compound & case & functional & result \\
\hline
first transition state in the aqueous cleavage of the Si-O bond of Si(OH)3-OB(OH)3⁻ (a cluster model of borosilicate glass) by H3PO4 with H3O⁺ & 3 further explicit waters, etchant at 1 mol/L, its parts already together, associative path; at this point: Si-O forms & B3LYP-D4/C-PCM & Si-O distance (bond to the leaving group) 1.653 Å; magnitude of the imaginary frequency 112 cm-1; Si-O distance (forming bond) 2.147 Å; angle between the forming bond and the bond to the leaving group 85 degrees \\
fifth intermediate in the aqueous cleavage of the Si-O bond of Si(NH2)2(OH)-OSiH3 (a cluster model of silicon oxynitride) by H3PO4 with H3O⁺ & 3 further explicit waters, etchant at 1 mol/L, its parts already together, associative path; at this point: adduct & B3LYP-D4/C-PCM & Si-O distance (bond to the leaving group) 1.712 Å \\
second transition state in the aqueous cleavage of the Si-O bond of Si(CH2OH)(OH)2-OSiH3 (a cluster model of a low-k film or a silane's monolayer) by water & 3 further explicit waters, in pure water, associative path; at this point: Si-O breaks and H transfer & B3LYP-D4/C-PCM & Si-O distance (bond to the leaving group) 1.971 Å; magnitude of the imaginary frequency 634 cm-1 \\
the second intermediate in the aqueous cleavage of the Si-O bond of Si(OSiH3)2(OH)-OH (a cluster model of SiO2) by HF with H3PO4 & 3 further explicit waters, etchant at 1 mol/L, its parts already together, associative path; at this point: adduct & B3LYP-D4/C-PCM & Si-O distance (bond to the leaving group) 1.759 Å; Si-F distance (new bond) 1.699 Å; angle between the new bond and the bond to the leaving group 86 degrees \\